DFT results

a-InGaZnO (In:Ga:Zn = 2:1:2), nearest metal to an H on metal at an O vacancy holding one H (charge -1; with two electrons trapped on metals) by LAK on r2SCAN geometries (remark: such values missed their lab check; a learned potential made the glass; most sites may ionize in a larger cell; some sites include a lasting rearrangement of the glass; most sites are probably less stable than at charge +1) => mean absolute ⁷¹Ga quadrupolar coupling constant C_Q over 7 sites where that atom is Ga 19.7 MHz, lowest gallium-71 quadrupolar coupling magnitude C_Q across 7 sites where the atom is gallium 11.8 MHz, maximum magnitude of C_Q(⁷¹Ga) over 7 such Ga sites 26.0 MHz, 1σ dispersion of the absolute quadrupole coupling constant C_Q of gallium-71 over 7 sites occupied by gallium 4.7 MHz, site-averaged size of the nuclear quadrupole coupling constant C_Q of ⁷¹Ga over 4 sites with 3 O and 1 H neighbors 20.4 MHz, site-averaged size of the nuclear quadrupole coupling constant C_Q of ⁷¹Ga over 3 sites with 4 O and 1 H neighbors 18.8 MHz